Simulation summary

Crystal  Symmetry  System  Functional  Result
ordered SrZr$_{0.5}$Ti$_{0.5}$O$_3$  I4/m, tetragonal  +1.5% biaxial strain parallel to (110)  DFT (PBEsol)  lattice constant c 8.206 angstrom; mass density 5.227 g/cm³; average nearest-neighbor distance ⟨d$_{NN}$⟩ 2.111 angstrom; shortest O nearest-neighbour distance 1.941 angstrom; maximum first-shell O–neighbour separation r$_{max}$ 2.105 angstrom; out-of-plane strain ε$_⊥$ for the (110) orientation -0.846 %
Fe$_3$NNi  Pm$\bar{3}$m, cubic  same cell size and shape as Fe$_3$PdN  r2SCAN meta-GGA  density of states N(E) averaged over approximately E$_F$ ± 0.2 eV 0.729 states/eV per atom; near-E$_F$ spin polarization -81.44 %; largest atomic spin magnetic moment 2.856 μB
O$_8$Pb$_2$TeW  I$\bar{4}$, tetragonal  -  DFT (PBEsol)  calculated VBM–CBM gap 2.28 eV
B$_2$C$_2$InNa  P$\bar{3}$m1, trigonal  P = 3 GPa  LAK  calculated VBM–CBM gap 0.00 eV